## reaction Ni(dmap)* → Ni* + dmap* on Ni/Si-terminated NiSi(111), dmap: 1-dimethylamino-2-propoxide
harmonic transition-state theory on RPBE//rev-vdW-DF2 results
log10 of the forward rate constant in s⁻¹ (200 °C): 1.5
log10 of the forward rate constant in s⁻¹ (300 °C): 3.6
log10 of the forward rate constant in s⁻¹ (400 °C): 5.0
log10 of the backward rate constant in s⁻¹ (300 °C, per site at unit coverages): 7.5

## the gas-phase dissociation GeH3(OH) → GeH3 + OH
CCSD(T)//ωB97X-D3(BJ) results
remark: not checked against measurements
bond dissociation energy at 0 K: 4.27 eV

## reaction cyclo[C(CHCH2)CCHCHCH]* → cyclo[C(CH)CCHCHCH]* + CH2* on Si-terminated IrSi(011) (axes b < a < c)
harmonic transition-state theory on optB88-vdW//rev-vdW-DF2 results
remark: the same calculation in rev-vdW-DF2 missed its lab check on barriers
log10 of the forward rate constant in s⁻¹ (200 °C): -0.1
log10 of the forward rate constant in s⁻¹ (300 °C): 2.4
log10 of the forward rate constant in s⁻¹ (400 °C): 4.1
log10 of the backward rate constant in s⁻¹ (300 °C, per site at unit coverages): 5.6

## gas-phase dissociative electron attachment e⁻ + TiF2(NMe2) → TiF2⁻ + NMe2
CCSD(T)//ωB97X-D3(BJ) results
remark: not checked against measurements
thermochemical threshold energy at 0 K: 2.81 eV

## gas-phase dissociative electron attachment e⁻ + MoCl5(OMe2) → MoCl5⁻ + Me2O
ωB97M-V//ωB97X-D3(BJ) results
remark: not checked against measurements
thermochemical threshold energy at 0 K: -3.73 eV

## α-quartz SiO2 (P3_221), boron at the silicon position complexed with phosphorus at the silicon position, charge -1, spin 1/2, about C1 symmetry, nucleus: P with 4 O at 1.60 to 1.75 Å, part of the defect and with the most spin
DD-PBE0 on HSE06 geometries results
remark: this charge is never the stable one; the isotropic part lacks core polarization
isotropic ³¹P hyperfine coupling a: 3187 MHz
axial ³¹P hyperfine coupling b (A∥ = a + 2b): 140 MHz

## HCl adsorbate on Cu(111)
detailed balance with unit sticking on optB88-vdW//rev-vdW-DF2 results
remark: the same calculation in rev-vdW-DF2 missed its lab check on binding energies
log10 of the desorption rate constant in s⁻¹ (200 °C): 11.3
log10 of the desorption rate constant in s⁻¹ (300 °C): 11.6
log10 of the desorption rate constant in s⁻¹ (400 °C): 11.8

## dissociative attachment process e + OsH2 → H + OsH⁻ in the gas phase
r2SCAN-D4//ωB97X-D3(BJ) results
remark: not checked against measurements; a ground state's spin is unsure
thermochemical threshold energy at 0 K: 2.01 eV

## P42/nmc tetragonal HfO2 containing 3.12% lanthanum and 3.12% niobium on the metal sites, stress-free, one quasi-random Hf30LaNbO64 cell
r2SCAN+rVV10 results
remark: the tetragonal cell is distorted, and is tetragonal only on average
effective coordination number of La: 7.7
mean bond length of La: 2.399 Å
effective coordination number of Hf: 6.6
mean bond length of Hf: 2.132 Å
effective coordination number of Nb: 4.4
mean bond length of Nb: 1.919 Å

## the reaction AlH2I* → AlHI* + H* on Al/Ir-terminated IrAl(110)
r2SCAN+rVV10//rev-vdW-DF2 results
remark: this method puts whole depositions too far uphill; a bond is so stretched that an adsorbate may be little more than its pieces
reaction energy (each species adsorbed separately): -0.23 eV

## otherwise bare amorphous InGaZnO4 slab carrying 0.9 adsorbed HBr per nm², reaction HBr(g) → HBr(surface, split or whole), 1.16 nm² cell
rev-vdW-DF2//r2SCAN+rVV10 results
remark: not checked against measurements; one patch of a glass that a learned potential made
mean reaction energy (from zero up to this coverage): -2.48 eV

## splitting of chemisorbed SiF2I into adsorbed SiFI and a fluorine adatom on Si-terminated CoSi2(111)
harmonic transition-state theory on rev-vdW-DF2 results
remark: this method missed its lab check on barriers
log10 of the forward rate constant in s⁻¹ (200 °C): 7.0
log10 of the forward rate constant in s⁻¹ (300 °C): 8.0
log10 of the forward rate constant in s⁻¹ (400 °C): 8.7
log10 of the backward rate constant in s⁻¹ (300 °C, per site at unit coverages): 11.0

## w-AlN:Sc with Sc at 33.3% of cation sites, (0001) film at -2% biaxial strain, one quasi-random Al32Sc16N48 cell, single domain
DFT (r2SCAN) results
remark: not checked against measurements
piezoelectric constant d33,f of a clamped film (along its normal): 6.45 pm/V

## PtAl (P213), 0.2 at.% excess Pt
r2SCAN + transition-state theory with r2SCAN vibrations results
remark: this method missed its lab check on diffusion in compounds; a lower path may exist
Arrhenius activation energy at 300 °C of the net-transport (not tracer) diffusivity of whole formula units: 1.85 eV
log10 of the net-transport (not tracer) diffusivity of whole formula units in cm²/s at 100 °C: -29.3
log10 of the net-transport (not tracer) diffusivity of whole formula units in cm²/s at 300 °C: -20.4
log10 of the net-transport (not tracer) diffusivity of whole formula units in cm²/s at 400 °C: -18.0
prefactor of the net-transport (not tracer) diffusivity of whole formula units: 8e-05 cm²/s
activation volume of the net-transport (not tracer) diffusivity of whole formula units: 0.83 atomic volumes

## elementary step CH2C(CH)CH2* + O* → CH2C(C)CH2* + OH* on Ru(0001)
r2SCAN+rVV10//rev-vdW-DF2 results
remark: not checked against measurements
reaction energy (each species adsorbed separately): 0.43 eV

## silicon (100)-(2×1) with a single chlorine on each dimer atom, etch step (*Ge)SiCl3 + Cl(g) → *Ge• + SiCl4(g) (Cl• breaking the last Si-Ge back bond, from the Si side; once the site has reacted with 2 Cl2; Ge in place of two of the site's Si neighbours), 1.18 nm² cell
RPBE//r2SCAN+rVV10 results
remark: not checked against measurements; includes the strain of a crowded layer; without the halogen atom's spin-orbit coupling
adsorption energy before reaction (negative if bound): -0.16 eV
reaction energy (from the separated reactants to the separated products): -5.94 eV
reaction energy (from the separated reactants to the adsorbed products, before desorption): -5.74 eV

## amorphous In-Ga-Zn oxide (In:Ga:Zn = 3:1:2), O atom (bonded to 2 In, 1 Ga and 1 Zn; 2.93 Å from the defect) at an O vacancy (charge 0; the missing O was bonded to 1 In, 1 Ga and 2 Zn; nearest metals In at 1.4 Å, Zn at 1.8 Å, Zn at 2.6 Å, Ga at 3.0 Å and Ga at 3.6 Å)
LAK on r2SCAN geometries results
remark: such values missed their lab check; a learned potential made the glass
quadrupole coupling C_Q of ¹⁷O: 3.14 MHz

## hexagonal La2O3 (P-3m1), P on La's site, with the pure elements as reservoirs
rev-vdW-DF2 with HSE06 band edges results
remark: not checked against measurements
formation energy with Fermi level in mid gap: 3.70 eV
most stable charge with Fermi level in mid gap: 2 e

## gas-phase dissociation Te(SiMe3)Cl → TeCl + SiMe3
CCSD(T)//ωB97X-D3(BJ) results
remark: not checked against measurements
bond dissociation energy at 0 K: 2.84 eV

## pristine Pt(111), one impact of a neutral 4 eV Xe atom, incident at 45° from the normal, on a line that passes 1.31 Å from Pt at the top and 1.61 Å from Pt at the top, slab at 0 K
r2SCAN molecular dynamics results
remark: not checked against measurements; one trajectory, not a mean
number of the slab's bonds left broken: 0.00

## In-Zn-O in the amorphous phase (In:Zn at. ratio 5:1), In atom (neighbours O at 2.01, 2.11, 2.12, 2.14 and 2.21 Å; nearest metal In at 3.15 Å; 5.15 Å from the defect) at an O vacancy (charge +1; the missing O was bonded to 1 In and 2 Zn; nearest metals Zn at 1.8 Å, In at 2.0 Å, Zn at 2.3 Å, In at 3.1 Å and In at 3.6 Å)
DFT (r2SCAN) results
remark: not checked against measurements; a learned potential made the glass; it may ionize in a larger cell; this method's Ga and In couplings were 30 to 70% too small in two measured radicals; the isotropic part lacks core polarization; this form is never the stable one in HSE06
isotropic ¹¹⁵In hyperfine coupling: 62.3 MHz
principal ¹¹⁵In hyperfine value (smallest in size): 59.6 MHz
principal ¹¹⁵In hyperfine value (middle in size): 60.1 MHz
principal ¹¹⁵In hyperfine value (largest in size): 67.2 MHz

## pair of neutral He and Ga atoms in vacuum, lowest electronic state found, spin-unrestricted
scalar-relativistic r2SCAN results
expectation value of S² (0.3 Å apart): 3.75
expectation value of S² (0.35 Å apart): 3.75
expectation value of S² (0.4 Å apart): 3.75
expectation value of S² (0.45 Å apart): 3.75
expectation value of S² (0.5 Å apart): 3.75
expectation value of S² (0.6 Å apart): 0.76

## the first intermediate in the aqueous cleavage of the Ta-O bond of TaO(OH)2-OTaO(OH)2 (a cluster model of Ta2O5) by H2PO4⁻, 3 further explicit waters, etchant at 1 mol/L, a path on which the metal first binds the new group; at this point: with the bond whole and a new group other than water on the metal
B3LYP-D4/C-PCM results
Ta-O distance (bond to the leaving group): 1.981 Å

## NH2/NH-terminated amorphous Si3N4 (4.3 NH2/nm², 4.3 NH/nm²), band of the antisymmetric N-H stretch of weakly hydrogen-bonded NH2 bonded to Si (mixed with the symmetric N-H stretch of hydrogen-bonded NH2 bonded to Si; one mode per cell), 1.2 nm² cell
DFT (PBEsol) results
remark: such values missed their lab check in r2SCAN+rVV10; one small patch, and a learned potential made the glass
harmonic wavenumber: 3403 cm-1

## gaseous La(SiH3)Cl2⁻, doublet, anion of: dichloro(silyl)lanthanum
ωB97X-D3(BJ) results
zero-point energy: 0.652 eV
highest harmonic wavenumber: 2088 cm-1

## second transition state in the aqueous oxidation of the Si-H bond of Si(SiH3)F2-H (a cluster model of silicon) by HO2⁻, 3 further explicit waters, etchant at 1 mol/L, multistep oxidation; at this point: H-O forms, Si-H breaks, O-O breaks and H transfer
B3LYP-D4/C-PCM results
Si-H distance (bond to the leaving group): 1.612 Å
magnitude of the imaginary frequency: 672 cm-1

## gas-phase dissociation InMe(NHMe) → In(NHMe) + CH3
r2SCAN-D4//ωB97X-D3(BJ) results
remark: not checked against measurements
bond dissociation energy at 0 K: 0.78 eV

## Si0.5Ge0.5(100)-(2×1) with the dangling bond of each dimer atom saturated by one H, reaction Si-H* + HfCl4 → Si-Cl* + HfHCl3, 1.22 nm² cell, gas at 10 Pa
transition-state theory on ωB97M-V//r2SCAN+rVV10 results
remark: r2SCAN+rVV10 missed its lab check on sticking probabilities; one random arrangement of the alloy
Arrhenius activation energy of the reaction from the adsorbed state (250 °C): 1.22 eV
log10 of the rate constant of the reaction from the adsorbed state in s⁻¹ (250 °C): 0.3
log10 of the reverse rate constant in s⁻¹ (250 °C): 9.8
log10 of the reaction probability per collision (250 °C): -10.9

## amorphous In-Zn oxide (In:Zn = 1:1), O atom (bonded to 1 In and 2 Zn at 1.90 to 2.16 Å), defect-free, quenched sample 4
HSE06 on r2SCAN geometries results
remark: such values missed their lab check; a learned potential made the glass
quadrupole coupling C_Q of ¹⁷O: -2.92 MHz

## the reaction MoHOF3* → MoOF3* + H* on Mo(110)
optB88-vdW//rev-vdW-DF2 results
remark: the same calculation in rev-vdW-DF2 missed its lab check
activation barrier from the adsorbed reactant: 0.27 eV

## fivefold-coordinated site on the α-AlF3 (01-12) surface, reaction Al(NH2)2* + F* + NH3(g) → Al(NH2)3* + HF(g) at a top Al atom (originally bonded to 5 F), 1.92 nm² cell
ωB97M-V//r2SCAN+rVV10 results
remark: not checked against measurements; a state may be metastable
reaction energy of the ligand's uptake: 1.39 eV

## wurtzite GaN, scandium at the gallium position complexed with hydrogen at an interstitial site, charge -1, Cs symmetry
PBEsol at r2SCAN's lattice results
mean distance from H to 2 Ga neighbours (for the defect's H): 1.867 Å